DFT results

* La6Tl4AlGa in C2/m: r²SCAN E_f -0.51 eV/atom
* Mg2CdSc6Zn3 in Cmmm: PET-MAD-S 1.6 (machine-learned potential) Hill shear modulus 37.82 GPa, VRH-averaged elastic modulus E 94.87 GPa, highest Γ-point phonon frequency of the simulation cell 264.5 cm⁻¹, alloy formation enthalpy from the P4/mmm parent compounds MgSc2Zn and CdSc2Zn -5.472 meV atom⁻¹, Poisson's ratio (Hill) 0.254, longitudinal sound speed in the polycrystalline material 5.208 km/s
* Li2Al2SeTe3 in P3m1: rMS-RPBEl (remark: doubtful: it includes the strain energy of another functional's geometry) E_f -0.09 eV/atom
* Li2SrTe2 in P-3m1: G0W0+BSE lowest direct exciton binding energy 0.448 eV, lowest optically allowed excitonic transition energy 4.144 eV, 589 nm refractive index with excitonic contributions included 2.432
* Be2Al2Si2P5N in P1, -3.6% uniaxial strain along [100]: M08-HX calculated lowest direct band-gap energy E_dir 3.932 eV
* ReFePd in P3m1: HSE (remark: not the ground state; doubtful) calculated energy band gap 0.00 eV
* Zr2InN in R3m: GGA-PBEsol D(E) averaged from about 0.2 eV below to about 0.2 eV above EF 0.440 states/eV per atom, mean Fermi velocity ⟨vF⟩ 3.832 10⁵ m/s, Hill shear modulus 84.80 GPa, VRH-averaged elastic modulus E 212.3 GPa, elastic stiffness constant C11 258.3 GPa, elastic stiffness constant C12 73.60 GPa
* Hf5Ru3 in P4/mmm: HSE (remark: without LO-TO splitting) ω_max(Γ) 215 cm⁻¹
* Cs2Li3At5 in C2/m: HSE lattice constant a 17.27 angstrom, b-axis lattice constant 4.863 angstrom, c lattice constant 11.33 angstrom, mass density 5.158 g/cm^3, avg. NN distance rNN 3.087 angstrom, conventional unit cell angle β 115.2 deg
* CsCl-type cobalt aluminide, +3% biaxial strain in the (111) plane, other dimensions held: AM05 D(E) averaged from about 0.2 eV below to about 0.2 eV above EF 0.566 states/eV per atom, mean Fermi velocity ⟨vF⟩ 2.870 10⁵ m/s, E_strain 28.47 meV atom⁻¹, average in-plane normal stress (+ tensile, − compressive) 12.65 GPa
* Ti2CuAg3 in P-6m2, +0.75% biaxial strain in the (11-20) plane: LDA (VWN) D(E) averaged from about 0.2 eV below to about 0.2 eV above EF 0.785 states/eV per atom
* BaHSBr in P63mc: DD-r2SCANH calculated lowest direct band-gap energy E_dir 6.467 eV
* CSi3 in Pmmn: PET-OMAD-S (machine-learned potential) (remark: without LO-TO splitting) ω_max(Γ) 788 cm⁻¹
* Sc2Zn in Cmcm: HSE E_f -0.26 eV/atom
* PtGeSe in Pca2_1: CAM-B3LYP calculated energy band gap 3.10 eV
* beta-gallium(III) oxide in C2/m, -2% uniaxial strain along [010]: r²SCAN E_strain 3.893 meV atom⁻¹, uniaxial stress (tension positive) -6.001 GPa